Computed values

mTASK predicts that the (001) surface of RuAl2 (I4/mmm) (4.2 Å film) has a work function φ of 2.96 eV.
r2SCAN+SOC gives the neutral Se vacancy (V_Se) (next to 2 Hg and 2 Zn) in Hg1 Se1 Te1 Zn1 (P1) (32-atom simulation cell, with respect to the elemental phases) (remark: doubtful: it includes the strain energy of another functional's geometry) a formation energy E_f of 2.25 eV.
r2SCAN+SOC gives a neutral Sn vacancy (site 3 of 3) in Sn3Ge7 (Imm2) (30-atom cell, Sn-rich) (remark: doubtful: it includes the strain energy of another functional's geometry) a formation energy E_f of 2.74 eV.
mBJ gives O2 Sr1 Zn1 (Cmcm) (remark: doubtful) a directionally averaged hole effective mass (harmonic mean) of 1.892 m_0.